Simulation summary

Formula	Space group	Case	Theory	Remark	Result
CaMoSe4	I41/a	on the lattice of SrMoSe4	DFT-HSE06	-	theoretical minimum direct band gap 0.954 eV
HgZn3Te4	Pmm2	-	DFT-PBEsol	-	incompressibility 48 GPa
SrMoF₆	C2/m, monoclinic	-	DFT-r2SCAN	doubtful: it relaxed to a cell whose proportions differ from the given one's by over 8%	largest on-site spin moment 1.242 Bohr magnetons
TiAl₅	R3̄c, rhombohedral	-	AM05	doubtful: it includes the strain energy of another functional's geometry	ΔHf -0.21 eV per atom